[transition-state theory on r2SCAN+rVV10 (no better than guessing on published processes)] clean W(110) compared with amorphous SiO2 with an OH density of 4.1 nm⁻², initial uptake of dimethylbis(methylcyclopentadienyl)hafnium after the inhibitor aniline (100 Pa; a full layer wherever it stays), gas-phase precursor at a pressure of 10 Pa (remark: this method missed its lab check on sticking probabilities; first steps on ideal surfaces, not a film's selectivity; one patch of a glass that a learned potential made; the slab has a lower form; this approach missed its lab check on selectivity; uptake on W(110) is rough): log10(R_W(110)/R_SiO2) for uptake at 150 °C = -0.5, log10(R_W(110)/R_SiO2) for uptake at 250 °C = -0.6, log10(R_W(110)/R_SiO2) for uptake at 350 °C = -0.6